First-principles data

With HSE06 ΔSCF on r2SCAN geometries, we obtain for a defect pair of titanium at the indium position and nitrogen at the oxygen position (Ti_{In}–N_{O}) in bixbyite In2O3 [Ia-3] (charge +2, on the In site with 6 O at 2.13 to 2.23 Å, atom: N with 1 O at 1.51 Å, 1 Ti at 1.93 Å and 2 In at 2.36 Å, part of the defect) (remark: such values missed their lab check) a core-level N 1s binding-energy shift (relative to N on O's site at charge -1) of 3.69 eV. Calculations on O diffusion along the Σ11 (113)[1-10] symmetric tilt grain boundary in fcc Au with PBEsol (remark: the same calculation in r2SCAN missed its lab check) yield an energy of the substitutional O above the most stable state of O there of 0.27 eV and an energy of the interstitial O above the most stable state of O there of 0.00 eV. With TASK, we obtain for C on Ga's site with added H near the interface of Si3N4 on the polar faces of GaN (3.7 Å into the GaN from interface 1, the Ga face, (0001), of GaN against Si3N4) (remark: one site in one model; the passivant doesn't stay bonded at the defect; the same calculation in HSE06 missed its lab check) a transition level above valence band of GaN (+2/0) of 1.63 eV. With r2SCAN, we obtain for Ga2O3 [R-3c] (corundum-type structure, in tension along [2-1-10], other stresses relaxed) (remark: this method missed its lab check; in r2SCAN an instability sets in before the peak) an ideal tensile strength (first peak of the true stress) of 25.5 GPa and a ratio of the ideal strength to the Young's modulus of 0.085.